r2SCAN molecular dynamics run on fluorinated (1̄11) surface of monoclinic HfO₂ with 18.3 fluorine atoms per square nanometer, one impact of a neutral 50 eV Ar atom, incident along the normal, aimed at a point 0.1 Å from the highest Hf atom, on a line that passes 0.54 Å from F 1.8 Å above the top and 0.10 Å from Hf at the top, slab at 0 K, depths below the host's highest atom, negative above it (remark: the total energy wasn't well conserved; one trajectory, not a mean) finished: potential energy change at 192.4 fs = 21.01 eV, potential energy change at 528 fs = 14.51 eV